Compound & Space group & Case & Functional & Remark & Result \\
\hline
MeOH adsorbed on amorphous Ta2O5 with 4.7 OH per nm² & - & 0.79 intact molecules per nm² & r²SCAN+rVV10 & one small patch, and a learned potential made the glass; the surface is metastable, as it has a lower form & net Bader charge of the adsorbate 0.06 e; adsorption-induced vacuum level shift -0.13 eV \\
the reaction Al(N(CH3)2)F* → AlF* + N(CH3)2* on Al-terminated Ni2Al3(10-11) & - & - & RPBE//rev-vdW-DF2 & - & reaction barrier measured from the adsorbed reactant 0.75 eV \\
gaseous MgCl(SMe) & - & name: chloro(methanethiolato)magnesium & binary-encounter-Bethe (BEB) theory on G0W0 levels//ωB97X-D3(BJ) & not checked against measurements & total EI cross section (70 eV) 13.6 Å²; total EI cross section (100 eV) 12.7 Å²; total EI cross section (200 eV) 9.44 Å²; total EI cross section (500 eV) 5.28 Å²; total EI cross section (1000 eV) 3.13 Å² \\
reaction Al(CH3CH(CH2)CH3)(acac)* → Al(CH3CH(CH2)CH3)* + acac* on Al-terminated NiAl(100) & - & acac: acetylacetonate & r²SCAN+rVV10//rev-vdW-DF2 & this method puts whole depositions too far uphill & reaction energy with each species adsorbed separately 0.25 eV \\
hydroxylated α-Al2O3(1-102) with terminal and bridging OH densities of 4.1 and 4.1 nm⁻² respectively & - & ordered monolayer of the aminosilane C8H21NSi (O-H* + R-SiMe2(NMe2) → O-SiMe2R* + HNMe2, R = butyl) & optB88-vdW on rev-vdW-DF2 geometries & this kind of calculation missed its lab check & surface coverage giving the lowest energy per molecule, out of 2.05 and 2.74 2.05 molecules/nm² \\
bare WC(0001), ending in W & - & ordered monolayer of the thiol C18H38S (R-SH → RS* + ½ H2, R = octadecyl), 5.47 molecules/nm², 2 per cell & rev-vdW-DF2 & - & number of gauche torsions along the tails, Ng 0 per cell; average number of bonds to the surface 3 per molecule; average S(molecule)–W(surface) bond distance 2.47 Å \\
GaAs(110) with full OH coverage of the surface Ga sites and full H coverage of the surface As sites (one per site) & - & reaction O-H* + SiH3(NiPr2) → O-SiH3* + HNiPr2 (first ligand exchange), slab model with a 1.35 nm² lateral cell & r²SCAN+rVV10 & - & bond distance of the new Si-O bond in the product state 1.62 Å \\
vapor-phase ligand metathesis of Ni(CH3)Cl with Al(CH3)3 giving Ni(CH3)2 and Al(CH3)2Cl & - & - & CCSD(T)//ωB97X-D3(BJ) & not checked against measurements; a large T1 diagnostic; a ground state's spin is unsure & reaction enthalpy ΔHr (298 K) -4.2 kJ mol⁻¹ \\
intermetallic PtAl & P213, no. 198 & free-standing 4.88 nm thick (100) film, thickness: 40 atomic layers, termination on both faces: Al/Pt cut 0.92 Å above the next Al/Pt layer, temperature: 300 K, current direction: less conductive in-plane <100> & RPBE on rescaled r²SCAN geometries & not checked against measurements & ballistic conductance normalised to width 11.2 G₀/nm; area-normalized ballistic conductance 0.175 ×10¹⁵ S/m²; conductance per unit cross section relative to bulk in the ballistic limit 0.754; conductivity ratio σ/σ_bulk assuming equal, constant relaxation times 0.722 \\
a-InGaZnO4 & - & reaction In-O + H2S → In-SH + H-O of one molecule with one In-O bond, single representative site, r(In–O) = 2.19 Å, 6 O on the attacked In, 4 In on the leaving O, angles to the bond 108°/112°/139° & PBE0-D3(BJ) on r²SCAN+rVV10 geometries & the same calculation in r2SCAN+rVV10 missed its lab check on reaction energies; a learned potential made the glass; other bonds change too; the search is unsure in glasses with a metal; the attacked bond doesn't fully break & reaction energy ΔE referenced to the isolated molecule and the bare glass, negative if favorable 1.89 eV \\
4H-SiC(0001) with a full H monolayer on the surface Si atoms, after 6.1 nm⁻² of the H have been replaced by I & - & removal of one surface atom as SiI4(g), periodic surface cell, 0.98 nm² in area & r²SCAN+rVV10 & not checked against measurements; an upper bound; on the hexagonally stacked one of this polytype's two terraces & ΔE_removal at the most favorable site found, with any ligands drawn from the surface 7.44 eV \\
bare α-quartz SiO2(0001), closed by siloxane bridges & - & band of the umbrella of CH3 bonded to N (mixed with the antisymmetric deformation of CH3 bonded to N; 2 modes per cell) at the reacting site after the step SiMe3(NMe2) → SiMe3* + NMe2*, 1.4 nm² cell & DFT (PBEsol) & not checked against measurements; the product may have lower forms & infrared band strength per cell for out-of-plane polarisation 0.2 km/mol \\